Simulation summary

Formula  Symmetry  Case  Functional  Remark  Substitution energy [eV]
M-type GdTaO$_{4}$  -  $\mathrm{Cl_{O}}$ center (4-fold site), 1 out of 16  DFT-PBEsol  -  4.84
TiNbW2N4  Amm2  C substitutional on N (next to 2 Nb, 1 Ti and 3 W), 1 out of 12  DFT-r2SCAN  -  0.33
HfNiP  P-6m2  Fe substituting for Ni, 1 in 12  r2SCAN+rVV10  -  1.27
2Ha-TaSe$_{2}$  -  $\mathrm{Mg_{Ta}}$ center, 1 out of 8  r2SCAN+D3(BJ)  doubtful: the cells may differ in a second way, such as a distortion that only some of them made, so their differences needn't come from the stated change  1.39
hexagonal Hf$_{6}$CuGa$_{2}$  P$\bar{6}$2m  $\mathrm{Ge_{Ga}}$ center, 1 out of 6  PET-OMat-S (machine-learned potential)  -  -0.65
rhombohedral ordered Sb$_{2}$Se$_{0.5}$Te$_{2.5}$  R3m  $\mathrm{Sn_{Sb}}$ center (site 2 of 4), 1 out of 16  optB88-vdW  doubtful: it includes the strain energy of another functional's geometry  -0.27
orthorhombic Mo$_{4}$NiCuAl$_{10}$  Pmmm  $\mathrm{Zn_{Al}}$ center (next to 6 Al, 2 Cu and 4 Mo), 1 out of 20  DFT-r2SCAN  -  0.68
orthorhombic HfPtGe  Pnma  $\mathrm{Sn_{Ge}}$ center, 1 out of 8  DFT-PBEsol  -  1.08
zinc-blende CdS  -  $\mathrm{Cr_{Cd}}$ center, 1 out of 16  DFT-PBEsol  -  1.39
trigonal BiSb$_{5}$Se$_{2}$Te$_{7}$  P3m1  $\mathrm{P_{Se}}$ center (3-fold site), 1 out of 6  optB88-vdW  doubtful: it includes the strain energy of another functional's geometry  1.18
Bi8Se3  C2/m  Te substituting for Se (6-fold site), 1 in 9  r2SCAN+D3(BJ)  -  0.43
orthorhombic MnFe$_{2}$Ge$_{3}$  Cmmm  $\mathrm{In_{Ge}}$ center (site 2 of 2), 1 out of 18  SevenNet-0 (machine-learned potential)  -  0.65
rhombohedral KLa$_{2}$TaO$_{6}$  R3  $\mathrm{W_{Ta}}$ center, 1 out of 4  DFT-HSE06  -  3.80
orthorhombic SrPtCuGa$_{2}$  Cmme  $\mathrm{Al_{Ga}}$ center (5-fold site), 1 out of 12  BEEF-vdW  doubtful: it includes the strain energy of another functional's geometry  0.08
trigonal TaSi$_{2}$  P3$_{2}$12  $\mathrm{W_{Si}}$ center, 1 out of 18  DFT-PBEsol  -  2.65
fluorite-type PtSn2  Fm-3m  Ga substituting for Pt, 1 in 8  rev-vdW-DF2  doubtful: it includes the strain energy of another functional's geometry  1.53
tetragonal BeHg$_{3}$S$_{4}$  I$\bar{4}$2m  $\mathrm{Cd_{Hg}}$ center (site 1 of 2), 1 out of 24  r2SCAN+D4  -  -1.16
chalcopyrite CuInTe$_{2}$  -  $\mathrm{Sr_{In}}$ center, 1 out of 8  DFT-HSE06  doubtful  -0.76
monoclinic Ti$_{4}$GaGe$_{7}$  C2  $\mathrm{Al_{Ge}}$ center (site 1 of 5), 1 out of 28  DFT-HSE06  -  0.03
1T-ZrTe2  P-3m1  Ca substituting for Zr, 1 in 9  PET-MAD-S 1.6 (machine-learned potential)  doubtful: it includes the strain energy of another functional's geometry  0.73
tetragonal CaLaBi$_{6}$  P4/mmm  $\mathrm{As_{Bi}}$ center (next to 8 Bi and 4 Ca), 1 out of 24  PET-OMat-S (machine-learned potential)  -  0.16
tetragonal MgNi$_{2}$P$_{2}$  I4/mmm  $\mathrm{Co_{Ni}}$ center, 1 out of 10  AM05  doubtful: it includes the strain energy of another functional's geometry  -0.09
monoclinic Mg$_{3}$Y$_{2}$Si$_{3}$N$_{8}$  Pm  $\mathrm{Sb_{Si}}$ center (site 2 of 2), 1 out of 6  MACE-MPA-0 (machine-learned potential)  -  4.27
orthorhombic V$_{2}$W$_{2}$CN$_{3}$  Fmm2  $\mathrm{O_{N}}$ center (next to 4 V and 2 W), 1 out of 9  optPBE-vdW  doubtful: it includes the strain energy of another functional's geometry  -0.75
Ba5Ge2Bi  Fmmm  Si substituting for Ge, 1 in 8  DFT-r2SCAN  -  0.51
tetragonal HfRhNi$_{2}$  P4/mmm  $\mathrm{Pd_{Rh}}$ center, 1 out of 8  SevenNet-l3i5 (machine-learned potential)  -  0.10
rhombohedral TaS$_{2}$  R$\bar{3}$m  $\mathrm{Mo_{Ta}}$ center, 1 out of 8  rVV10  -  1.32
Ca2SnO4  Pbam  Au substituting for Sn, 1 in 4  optB86b-vdW  doubtful: it includes the strain energy of another functional's geometry  5.69
rhombohedral KNbO3  R3m  Rb substituting for K, 1 in 7  GAM  doubtful: it includes the strain energy of another functional's geometry  0.43
TiS3  P21/m  Mn substituting for S (site 1 of 3), 1 in 24  DFT-HSE06  doubtful: it includes the strain energy of another functional's geometry  0.20
tetragonal Ga$_{2}$Se$_{2}$Te  I4$_{1}$md  $\mathrm{In_{Ga}}$ center, 1 out of 12  DFT-HSE06  -  0.14
monoclinic Ca$_{3}$LaTi$_{4}$O$_{12}$  Pm  $\mathrm{S_{O}}$ center (site 4 of 8), 1 out of 24  DFT-HSE06  -  4.43